Computed values

Calculations on potassium tin phosphide (KSnP) (space group P63mc) (cell parameters taken from KSnAs) with PBEsol yield a mean nearest-neighbour (NN) spacing of 2.864 angstrom and a ⟨d⟩ from the P site to its 3 NNs of 2.677 angstrom. Calculations on GaAlP2 (space group P3m1) (+2% uniaxial strain along [0001], other dimensions held) with PBEsol yield a mean nearest-neighbour (NN) spacing of 2.370 angstrom, a shortest bond length from Ga to its first coordination sphere of 2.371 angstrom and a longest center-to-vertex distance in the Ga coordination polyhedron of 2.395 angstrom. With PBEsol, we obtain for Rh3Ag intermetallic (space group P4/mmm) a mean nearest-neighbour (NN) spacing of 2.653 angstrom, a cell parameter a of 2.705 angstrom, a cell length c of 7.809 angstrom and a ⟨d⟩ from the Rh site to its 12 NNs of 2.703 angstrom. Calculations on lithium copper arsenide (Li2CuAs) (space group P63/mmc) (cell parameters taken from Li2CuP) with PBEsol yield a mean nearest-neighbour (NN) spacing of 2.428 angstrom and a ⟨d⟩ from the As site to its 11 NNs of 2.525 angstrom. With PBEsol, we obtain for lanthanum ruthenium phosphide (LaRu2P2) (space group I4/mmm) (cell parameters taken from LaNi2P2) a mean nearest-neighbour (NN) spacing of 2.454 angstrom and a ⟨d⟩ from the Ru site to its 4 NNs of 2.306 angstrom. Calculations on ordered Sc0.5Al0.5YN2 (space group Cmmm) (cell parameters taken from ScIn2AlN4) with PBEsol yield a mean nearest-neighbour (NN) spacing of 2.206 angstrom and a ⟨d⟩ from the Y site to its 6 NNs of 2.243 angstrom. With r2SCAN, we obtain for AuCl6Cs2Sb (space group Fm-3m) (cell parameters taken from Cs2AgSbCl6) a mean nearest-neighbour (NN) spacing of 2.883 angstrom and a ⟨d⟩ from the Au site to its 6 NNs of 2.694 angstrom. With PBEsol, we obtain for titanium nitride (cell parameters taken from HfN) a mean nearest-neighbour (NN) spacing of 2.251 angstrom and a ⟨d⟩ from the Ti site to its 6 NNs of 2.251 angstrom. With PBEsol, we obtain for strontium sulfide (space group Fm-3m) (cell parameters taken from CaS) a mean nearest-neighbour (NN) spacing of 2.816 angstrom and a ⟨d⟩ from the Sr site to its 6 NNs of 2.816 angstrom. Calculations on rock-salt calcium sulfide (space group Fm-3m) (+2% [001] uniaxial strain, lateral dimensions fixed) with PBEsol yield a mean nearest-neighbour (NN) spacing of 2.816 angstrom, a shortest bond length from Ca to its first coordination sphere of 2.816 angstrom and a longest center-to-vertex distance in the Ca coordination polyhedron of 2.872 angstrom. Calculations on hafnium niobium nitride (HfNb2N3) (space group I4/mmm) (cell parameters taken from HfZr2N3) with PBEsol yield a mean nearest-neighbour (NN) spacing of 2.205 angstrom and a ⟨d⟩ from the Nb site to its 6 NNs of 2.287 angstrom. With PBEsol, we obtain for wurtzite boron phosphide (+3% [0001] uniaxial strain, lateral dimensions fixed) a mean nearest-neighbour (NN) spacing of 1.962 angstrom, a shortest bond length from B to its first coordination sphere of 1.962 angstrom and a longest center-to-vertex distance in the B coordination polyhedron of 2.023 angstrom. With PBEsol, we obtain for magnesium nickel antimonide (MgNiSb) (space group F-43m) (cell parameters taken from MgPdSb) a mean nearest-neighbour (NN) spacing of 2.714 angstrom and a ⟨d⟩ from the Ni site to its 8 NNs of 2.714 angstrom. With PBEsol, we obtain for Pt2Ga3 (space group P-3m1) (on the lattice of Ni2Ga3) a mean nearest-neighbour (NN) spacing of 2.355 angstrom and a ⟨d⟩ from the Pt site to its 11 NNs of 2.552 angstrom. Calculations on ordered Mg0.5Zn0.5O (space group P-6m2) (+2% [1-100] uniaxial strain, lateral dimensions fixed) with PBEsol yield a mean nearest-neighbour (NN) spacing of 2.024 angstrom, a shortest bond length from Zn to its first coordination sphere of 2.024 angstrom and a longest center-to-vertex distance in the Zn coordination polyhedron of 2.141 angstrom. Calculations on dihafnium silicide (space group I4/mcm) (cell parameters taken from Hf2Ge) with PBEsol yield a mean nearest-neighbour (NN) spacing of 2.740 angstrom and a ⟨d⟩ from the Si site to its 10 NNs of 2.763 angstrom.